First-principles data

formula, space group, method, VB effective density of states at 300 K [cm⁻³], energy separation to the next valence band of the same spin [eV], magnitude of the VBM offset between spin channels [eV]
Cr₂Ti₃SbP₆O₂₄, "P1, no. 1", r2SCAN+U, 1.5e+21, 0.73, 0.01
Pa₂CoS₆, "P2₁/c, no. 14", DFT-r2SCAN, 9.6e+19, 0.00, 0.05